DFT results

compound	case	theory	remark	result
wurtzite CoO(0001) with 5.7 bridging OH per nm² (a model of cobalt's native oxide)	H2O adsorbed on a full inhibitor layer of (dimethylamino)trimethylsilane (bound by SiMe3(NMe2) + H* → SiC3H9* + C2H7N; 2.8 per nm²), 1.40 nm² cell	transition-state theory on rev-vdW-DF2//r2SCAN+rVV10	r2SCAN+rVV10 missed its lab check on layers' densities and losses; includes a rearrangement of the surface; this method nearly closes the oxide's gap	log10(k_des/s⁻¹) for molecular desorption at 150 °C 12.7
amorphous Al2O3 with 7.2 OH per nm²	reaction O-[C4H12NSi]* + MoO2(acac)2 → O-MoO(acac)2(O[C4H12NSi])* (MoO2(acac)2 = bis(acetylacetonato)dioxomolybdenum) at a full inhibitor layer of bis(dimethylamino)dimethylsilane (bound by SiMe2(NMe2)2 + H* → SiC4H12N* + C2H7N; 1.8 per nm²), less one molecule per cell,, 1.11 nm² cell	ωB97M-V//r2SCAN+rVV10	not checked against measurements; one patch of a glass that a learned potential made; the slab has a lower form	E(adsorbed products) − E(separated reactants) -1.00 eV
clean Mo(110)	reaction C3H8N* + H2 → NMe3 + H* at a full inhibitor layer of trimethylamine (bound by NMe3 → C3H8N* + ½ H2; 3.3 per nm²), surface cell area 1.54 nm²	optB88-vdW//r2SCAN+rVV10	r2SCAN+rVV10 missed its lab check on layers' densities and losses; the saddle may be that of another motion	reaction barrier from the adsorbed state 0.41 eV; energy of the transition state with respect to the separated reactants 0.27 eV; largest barrier from any local minimum along the path 1.60 eV
amorphous SiO2 with 4.1 OH per nm²	bis(cyclopentadienyl)nickel adsorbed on a full inhibitor layer of (dimethylamino)trimethylsilane (bound by SiMe3(NMe2) + H* → SiC3H9* + C2H7N; 2.8 per nm²), less one molecule per cell,, 1.45 nm² cell	transition-state theory on HSE06-D3(BJ)//r2SCAN+rVV10	not checked against measurements; one patch of a glass that a learned potential made; the slab has a lower form; with estimated vibrations	molecular desorption activation energy from the local Arrhenius slope at 250 °C 0.65 eV; log10(k_des/s⁻¹) for molecular desorption at 150 °C 8.5; log10(k_des/s⁻¹) for molecular desorption at 250 °C 10.0; log10(k_des/s⁻¹) for molecular desorption at 350 °C 11.0
bare TiN(100)	(dimethylamino)dimethyl(octyl)silane adsorbed, 1.78 nm² cell	transition-state theory on rev-vdW-DF2//r2SCAN+rVV10	not checked against measurements; crowded by its periodic images	molecular desorption activation energy from the local Arrhenius slope at 250 °C 1.48 eV; log10(k_des/s⁻¹) for molecular desorption at 150 °C 3.8; log10(k_des/s⁻¹) for molecular desorption at 250 °C 7.2; log10(k_des/s⁻¹) for molecular desorption at 350 °C 9.5; log10(k_des/s⁻¹) for molecular desorption at 450 °C 11.1
bare cubic TaN(100), distorted	reaction Hacac → C5H8O2* (in which its C bonds to the surface's N; Hacac = acetylacetone (enol)), 1.54 nm² cell	rev-vdW-DF2//r2SCAN+rVV10	r2SCAN+rVV10 missed its lab check on barriers; a structure isn't fully relaxed; its electronic state is in doubt; the ideal slab's distortion is peculiar to this cell	reaction barrier from the adsorbed state 1.78 eV; energy of the transition state with respect to the separated reactants -1.24 eV
(110) face of silicon in which every outermost atom carries one hydrogen atom	reaction Si-H* + Hf(MeCp)2Me(OMe) → Si-Hf(MeCp)2Me* + MeOH (Hf(MeCp)2Me(OMe) = methoxo(methyl)bis(methylcyclopentadienyl)hafnium), surface cell area 1.25 nm²	r2SCAN+rVV10	not checked against measurements	E(adsorbed products) − E(separated reactants) 1.42 eV; overall energy change of reaction from isolated reactants to isolated products 1.82 eV; net reaction energy with reactants and products at infinite separation and the surface annealed 1.39 eV; reaction energy for desorption of the gaseous product 0.40 eV
uncovered WC(0001) terminated by W	HfCl4 adsorbed on a full inhibitor layer of (dimethylamino)trimethylsilane (bound by SiMe3(NMe2) → SiC4H12N* + CH3*; 1.1 per nm²), surface cell area 0.88 nm²	transition-state theory on r2SCAN+rVV10	not checked against measurements; with estimated vibrations	molecular desorption activation energy from the local Arrhenius slope at 250 °C 1.74 eV; log10 of the frequency factor for molecular desorption in s⁻¹ at 250 °C 17.5; log10(k_des/s⁻¹) for molecular desorption at 150 °C -3.3; log10(k_des/s⁻¹) for molecular desorption at 250 °C 0.7; log10(k_des/s⁻¹) for molecular desorption at 350 °C 3.4
amorphous HfO2 with 6.7 OH per nm²	reaction HfCl4 → HfCl3* + Cl* at a full inhibitor layer of 1,2,4-triazole (bound by triazole + OH* → C2H2N3* + H2O; 4.2 per nm²), 1.19 nm² cell, gas at 10 Pa	transition-state theory on optB88-vdW//r2SCAN+rVV10	not checked against measurements; one patch of a glass that a learned potential made; the product can fall back, so it assumes a further step that takes 1 s; with estimated vibrations	log10 of the net rate per site in s⁻¹ at 150 °C, for this reaction in the absence of competing ones -16.7; log10 of the net rate per site in s⁻¹ at 250 °C, for this reaction in the absence of competing ones -13.8; log10 of the net rate per site in s⁻¹ at 350 °C, for this reaction in the absence of competing ones -13.6
a-WO3 surface (4.1 OH nm⁻²) representing the native oxide of tungsten	reaction O-[C6H11]* + Ru(EtCp)2 → O-Ru(EtCp)* + [C6H11]EtCp (Ru(EtCp)2 = bis(ethylcyclopentadienyl)ruthenium) at a full inhibitor layer of 3-hexyne (bound by hexyne + H* → C6H11*; 2.7 per nm²), less one molecule per cell,, in-plane cell area 1.46 nm², pressure of the gas 10 Pa	transition-state theory on rev-vdW-DF2//r2SCAN+rVV10	not checked against measurements; from a constrained structure, not a true saddle; one patch of a glass that a learned potential made; with estimated vibrations	common logarithm of the forward reaction rate coefficient (per second, from the adsorbed state) at 250 °C -36.8
hydroxylated rutile SnO2(110), with 4.7 terminal OH and 4.7 bridging OH per nm²	reaction O-[C3H9Si]* + Ru(EtCp)2 → O-Ru(EtCp)* + [C3H9Si]EtCp (Ru(EtCp)2 = bis(ethylcyclopentadienyl)ruthenium) at a full inhibitor layer of (dimethylamino)trimethylsilane (bound by SiMe3(NMe2) + H* → SiC3H9* + C2H7N; 2.3 per nm²), less one molecule per cell,, 1.29 nm² cell, gas at 10 Pa	transition-state theory on optB88-vdW//r2SCAN+rVV10	not checked against measurements; a higher saddle may lie on the way; a product has no bond to the surface, and might desorb; from a constrained structure, not a true saddle; may be too low, as electrons probably enter the slab's coarsely sampled conduction band; other bonds change too; sensitive to the slab's thickness; the true top may be higher; with estimated vibrations	log10 of the net rate per site in s⁻¹ at 150 °C, for this reaction in the absence of competing ones -42.0; log10 of the net rate per site in s⁻¹ at 250 °C, for this reaction in the absence of competing ones -32.9; log10 of the net rate per site in s⁻¹ at 350 °C, for this reaction in the absence of competing ones -27.1
clean W(110)	reaction W(CO)6 → W(CO)5* + CO* at a full inhibitor layer of butanethiol (bound by BuSH → C4H9S* + ½ H2; 6.1 per nm²), in-plane cell area 1.48 nm², pressure of the gas 10 Pa	transition-state theory on r2SCAN+rVV10	not checked against measurements; from a constrained structure, not a true saddle; other bonds change too; the inhibitors move aside, over an unknown barrier; the top may be a constrained point on the way into the layer; with estimated vibrations	base-10 logarithm of the Arrhenius A factor for reaction from the adsorbed precursor state in s⁻¹ at 250 °C 9.1; common logarithm of the forward reaction rate coefficient (per second, from the adsorbed state) at 250 °C -41.3
H-terminated 4H-SiC(0001) (one H per surface Si atom)	tricarbonyl(trimethylenemethane)ruthenium adsorbed, surface cell area 0.98 nm²	HSE06-D3(BJ)//r2SCAN+rVV10	not checked against measurements; on the hexagonally stacked one of this polytype's two terraces	molecular ΔE_ads (negative for binding) -0.45 eV
amorphous TiO2 with 4.1 OH/nm² after O-H* + Ru(cymene)(chd) → O-Ru(cymene)(chd·H)*	reaction Ru(cymene)(chd·H)* + H2 → RuH(cymene)* + chd·H2, in-plane cell area 1.46 nm², pressure of the gas 10 Pa	transition-state theory on rev-vdW-DF2//r2SCAN+rVV10	not checked against measurements; a lower path may exist; an approximate top, which may be no true saddle; one patch of a glass that a learned potential made	log10 of the net rate per site in s⁻¹ at 150 °C, for this reaction in the absence of competing ones -10.5; log10 of the net rate per site in s⁻¹ at 250 °C, for this reaction in the absence of competing ones -8.0; log10 of the net rate per site in s⁻¹ at 350 °C, for this reaction in the absence of competing ones -6.3; log10 of the net rate per site in s⁻¹ at 450 °C, for this reaction in the absence of competing ones -5.1
amorphous Si3N4 with 4.3 F and 4.3 NH per nm²	reaction N-H* + Hf(NEtMe)4 → N-Hf(NEtMe)3* + HNEtMe (Hf(NEtMe)4 = tetrakis(ethylmethylamido)hafnium), 1.16 nm² cell, gas at 10 Pa	transition-state theory on ωB97M-V//r2SCAN+rVV10	r2SCAN+rVV10 missed its lab check on sticking probabilities; crowded by its periodic images; its edge-sharing tetrahedra may be unusually reactive; one patch of a glass that a learned potential made; the slab has a lower form; with estimated vibrations	log10 of the net rate per site in s⁻¹ at 150 °C, for this reaction in the absence of competing ones 3.5; log10 of the net rate per site in s⁻¹ at 250 °C, for this reaction in the absence of competing ones 2.1; log10 of the net rate per site in s⁻¹ at 350 °C, for this reaction in the absence of competing ones 1.1; log10 of the net rate per site in s⁻¹ at 450 °C, for this reaction in the absence of competing ones 0.4
clean Ru(0001)	reaction HfCl4 → HfCl3* + Cl* at a full inhibitor layer of 1-hexene (bound by BuCHCH2 → C6H11* + ½ H2; 4.4 per nm²), in-plane cell area 1.57 nm², pressure of the gas 10 Pa	transition-state theory on optB88-vdW//r2SCAN+rVV10	not checked against measurements; from a constrained structure, not a true saddle; the inhibitors move aside, over an unknown barrier; the top may be a constrained point on the way into the layer; with estimated vibrations	Arrhenius Ea of the reaction from the adsorbed state at 250 °C 1.36 eV; common logarithm of the forward reaction rate coefficient (per second, from the adsorbed state) at 250 °C -0.7; log10 kr (reverse reaction, kr in s⁻¹) at 250 °C 3.6; log10 of the forward turnover frequency in s⁻¹ at 250 °C, neglecting the reverse reaction -7.7
clean Cu(111)	reaction Hf(MeCp)2Me2 → Hf(MeCp)2Me* + Me* (Hf(MeCp)2Me2 = dimethylbis(methylcyclopentadienyl)hafnium) at a full inhibitor layer of butanethiol (bound by BuSH → C4H9S* + ½ H2; 6.1 per nm²), less one molecule per cell,, surface cell area 1.48 nm²	rev-vdW-DF2//r2SCAN+rVV10	not checked against measurements; a higher saddle may lie on the way; a surface atom is drawn up, over an unknown barrier; from a constrained structure, not a true saddle; its electronic state is in doubt; the inhibitors move aside, over an unknown barrier	energy of the transition state with respect to the separated reactants 2.72 eV; reaction barrier from the adsorbed state 3.27 eV; change in transition-state energy due to the inhibitor (inhibited − uninhibited, most favorable site on each) 2.74 eV
Ge(100)-(2×1), with one H on each dimer atom	reaction Ge-H* + Si2H6 → Ge-SiH3* + SiH4, 1.28 nm² cell	optB88-vdW//r2SCAN+rVV10	r2SCAN+rVV10 missed its lab check on barriers; other bonds change too	reaction barrier from the adsorbed state 1.82 eV; energy of the transition state with respect to the separated reactants 1.36 eV
OH-terminated disordered RuO2 layer on Ru(0001) at 3.8 OH/nm², modelling native ruthenium oxide	tricarbonyl(1,3-cyclohexadiene)ruthenium adsorbed, surface cell area 1.57 nm²	rev-vdW-DF2//r2SCAN+rVV10	not checked against measurements; a lower, reacted state exists; its electronic state is in doubt; one patch of a glass that a learned potential made	molecular ΔE_ads (negative for binding) -0.79 eV
native oxide of molybdenum, modeled as amorphous MoO3 with 4.1 OH per nm²	reaction Ru(tmm)(CO)3 → Ru(tmm)(CO)2* + CO (Ru(tmm)(CO)3 = tricarbonyl(trimethylenemethane)ruthenium) at a full inhibitor layer of acetic acid (bound by AcOH + OH* → C2H3O2* + H2O; 4.1 per nm²), in-plane cell area 1.46 nm², pressure of the gas 10 Pa	transition-state theory on HSE06-D3(BJ)//r2SCAN+rVV10	not checked against measurements; a structure isn't fully relaxed; from a constrained structure, not a true saddle; one patch of a glass that a learned potential made; the reference layer relaxed to a lower form; with estimated vibrations	log10 of the net rate per site in s⁻¹ at 150 °C, for this reaction in the absence of competing ones -13.7; log10 of the net rate per site in s⁻¹ at 250 °C, for this reaction in the absence of competing ones -11.0; log10 of the net rate per site in s⁻¹ at 350 °C, for this reaction in the absence of competing ones -9.2
H-terminated Si0.5Ge0.5(100)-(2×1) (one H per dimer atom)	reaction Ge-H* + RuCp2 → Ge-Ru(C5H5)* + CpH (RuCp2 = bis(cyclopentadienyl)ruthenium), surface cell area 1.22 nm²	HSE06-D3(BJ)//r2SCAN+rVV10	not checked against measurements; one random arrangement of the alloy	E(adsorbed products) − E(separated reactants) 1.06 eV; overall energy change of reaction from isolated reactants to isolated products 1.83 eV; reaction energy for desorption of the gaseous product 0.77 eV
bare Co(0001)	reaction Ru(EtCp)2 → Ru(EtCp)* + EtCp* (Ru(EtCp)2 = bis(ethylcyclopentadienyl)ruthenium) at a full inhibitor layer of trimethoxy(propyl)silane (bound by Si(nPr)(OMe)3 → SiC6H15O3* + ½ H2; 1.4 per nm²), less one molecule per cell,, 1.47 nm² cell	r2SCAN+rVV10	not checked against measurements	E(adsorbed products) − E(separated reactants) -1.86 eV